Simulation summary

Calculations on In2AlGaTeSe3 (Cm) with DFT-HSE06 yield a ΔE_mix vs. Cm In2AlGaSe4 and Cm In2AlGaTe4 of 8.737 meV per atom.

With MS0, we obtain for In2AlGaTe3Se (Cm) (remark: doubtful: it includes the strain energy of another functional's geometry) a ΔE_mix vs. Cm In2AlGaSe4 and Cm In2AlGaTe4 of -1.652 meV per atom.